Simulation summary

PBEsol gives copper silver oxide (Cu3AgO2) [R-3m] (remark: doubtful: the cell and its end members may not have kept one structure) an E_mix (ref. Cu2O and Ag2O, both Pn-3m) of -27.07 meV per atom.